First-principles data

According to DFT (r2SCAN), Zr3Pt3Zn2Al (Amm2) has an electric field gradient V_zz at Zn of 1.69 ×10²¹ V/m², an asymmetry parameter η of the Zn EFG tensor of 0.22, an absolute value of the nuclear quadrupole coupling constant of zinc of 5.00 MHz, a highest-frequency Zn NQR line of 1.49 MHz, an electric field gradient V_zz at Al of 0.24 ×10²¹ V/m² and an asymmetry parameter η of the Al EFG tensor of 0.34.